Calculated properties

monoclinic Sn$_4$Zn$_3$PbSe$_2$Te$_6$ in Pm | PET-OMAD-S (machine-learned potential) | E$_{form}$ -0.3 eV per atom
Pb2SnZnS4 in Pm | PBEsol | mean atomic volume 27 Å³/atom
RuRhCo4 in C2/m | PBEsol | net spin moment 1.3 μB per atom
trigonal PbGe$_3$C$_2$ in P3m1, -2.25% biaxial strain in the (11-20) plane | HSE06 | mean density of states in a window of roughly ±0.2 eV centred on E$_F$ 0.077 states/eV per atom
trigonal La$_3$In$_2$Ga in P$\bar{3}$m1 | HSE06 | mean atomic volume 30 Å³/atom
orthorhombic Ta$_3$W$_3$Ti$_2$ in Immm | MACE-MPA-0 (machine-learned potential) | G$_H$ 63.01 GPa | polycrystalline Young's modulus (Hill) 171.0 GPa | Hill-averaged Poisson ratio 0.357 | polycrystalline longitudinal elastic wave velocity v$_l$ 4.413 km/s | polycrystalline shear wave velocity 2.080 km/s | elastic Debye temperature θ$_D$ 271.2 K
tetragonal CoGaAl in P4$_2$/mmc | SevenNet-l3i5 (machine-learned potential) | G$_H$ 62.51 GPa | polycrystalline Young's modulus (Hill) 161.6 GPa | elastic stiffness coefficient c$_{11}$ 245.5 GPa | elastic stiffness coefficient c$_{12}$ 46.61 GPa | elastic stiffness coefficient c$_{13}$ 78.35 GPa | elastic stiffness coefficient c$_{33}$ 276.9 GPa
monoclinic Cu$_8$Al in C2/m | PET-OMat-S (machine-learned potential) (remark: without LO-TO splitting) | highest Γ-point phonon frequency 284 1/cm
hexagonal Mn$_6$AlGe in P$\bar{6}$m2 | PBEsol (remark: not the ground state) | E$_{form}$ 0.0 eV per atom
orthorhombic Y$_2$GaAl$_4$Si in Amm2, +0.75% biaxial strain in the (001) plane | r²SCAN | mean atomic volume 19 Å³/atom
tetragonal NaCuBi$_2$O$_2$S$_2$ in P$\bar{4}$m2 | evGW0@r²SCAN | theoretical direct gap E$_g$,dir 1.558 eV | median optical excitation energy 5.356 eV
Ti5Ni3 in P4/mmm | PBEsol | mean density of states in a window of roughly ±0.2 eV centred on E$_F$ 1.104 states/eV per atom